Computed values

Sr-Ir-Sn compound Sr2Ir3Sn5 (Ibam, orthorhombic), Mössbauer signal from 119Sn nuclei
functional: r2SCAN
mean isomer shift against CaSnO3 or SnO2: 1.79 mm/s

C24H24N10O2Pd (P-1, triclinic)
functional: r2SCAN+rVV10
mean Bader charge (Pd): 0.83 e
mean Bader charge (C): 0.38 e
mean Bader charge (O): -1.27 e
mean Bader charge (N): -1.30 e
mean Bader charge (H): 0.23 e

Mg-Au-In compound Mg3AuIn (C2/m, monoclinic)
functional: r2SCAN
plasma frequency: 5.98 eV
rms Fermi velocity: 9.95 ×10⁵ m/s
resistivity times mean free path: 14.5 ×10⁻¹⁶ Ω m²
lowest plasma frequency: 4.98 eV
highest plasma frequency: 7.03 eV
resistivity times mean free path along best axis: 11.1 ×10⁻¹⁶ Ω m²

rubidium gold iodide RbAuI3 (C2/m, monoclinic)
functional: r2SCAN+rVV10
shear modulus: 5.3 GPa
Young's modulus: 14.3 GPa
Poisson ratio: 0.34
density: 5.54 g/cm³
hydrostatic bulk modulus: 14.9 GPa
universal anisotropy index: 2.7

rubidium ruthenium osmium oxide RbRuOsO6 (Imma, orthorhombic)
functional: HSE06
calculated least direct gap: 0.45 eV

thallium lead manganese oxide Tl2PbMnO6 (R3, rhombohedral)
functional: r2SCAN
distance to the next valence band of its spin: 0.11 eV

Ti4AuSnC2 (P-6m2), 119Sn Mössbauer spectrum
functional: r2SCAN
isomer shift against CaSnO3 or SnO2 (Sn): 2.03 mm/s
quadrupole splitting (Sn): 2.43 mm/s
field gradient Vzz (Sn): -29.3 ×10²¹ V/m²
field gradient's asymmetry (Sn): 0.00

silver platinum fluoride Ag3PtF7 (Cm, monoclinic)
functional: r2SCAN
electron density of states mass: 0.64 m_e
effective density of conduction states at 300 K: 1.3e+19 per cm³
distance to the next conduction band: 0.50 eV
hole mass: 8.2 m_e
hole density of states mass: 17 m_e
effective density of valence states at 300 K: 1.7e+21 per cm³

Mg3Mo2O8(SeO3) (P-1, triclinic)
functional: r2SCAN
electron mass (at 22° from [1−10]): 5.0 m_e
electron mass (at 13° from [10−1]): 6.8 m_e
electron mass (at 9° from [110]): 20 m_e

Th-Sn compound Th5Sn3 (P63/mcm, hexagonal)
functional: r2SCAN
resistivity times mean free path along worst axis: 34.6 ×10⁻¹⁶ Ω m²

La-In-Bi compound LaIn6Bi (Cmmm, orthorhombic)
functional: r2SCAN
interband ε2 (0.5 eV): 166
interband ε2 (0.75 eV): 80
interband ε2 (1 eV): 63
interband ε2 (1.25 eV): 43
interband ε2 (1.5 eV): 33
interband ε2 (2 eV): 19

vanadium oxide V5O12 (C2, monoclinic)
functional: r2SCAN+U
other spins edge below the valence band top: 1.39 eV
other spins edge above the conduction band bottom: 0.05 eV

copper titanium niobium selenide Cu6TiNbSe8 (P-42m, tetragonal)
functional: r2SCAN
elastic constant (C11): 72.1 GPa
elastic constant (C12): 15.4 GPa
elastic constant (C13): 15.7 GPa
elastic constant (C33): 72.9 GPa
elastic constant (C44): 16.0 GPa
elastic constant (C66): 13.2 GPa

ordered Ba4.5Ca1.5La2Fe4O15 (P1, triclinic)
functional: r2SCAN+U
electron density of states mass: 6.0 m_e
effective density of conduction states at 300 K: 3.7e+20 per cm³
distance to the next conduction band of its spin: 0.01 eV
distance to the conduction bottom of the other spin: 0.17 eV
hole mass: 6.9 m_e
hole density of states mass: 2.7 m_e

cesium calcium titanium bromide CsCaTiBr6 (C2, monoclinic)
functional: HSE06
calculated least direct gap: 2.66 eV

Dy-Ni-In compound DyNiIn2 (Cmcm, orthorhombic)
functional: r2SCAN
remark: metallic, and in good metals electrons carry most of the heat
electronic thermal conductivity by Wiedemann Franz at 300 K: 31 W/(m K)
bulk over shear modulus: 1.97
longitudinal sound speed: 4.08 km/s
transverse sound speed: 2.24 km/s
mean sound speed: 2.50 km/s
Debye temperature: 272 K
minimum lattice thermal conductivity: 0.64 W/(m K)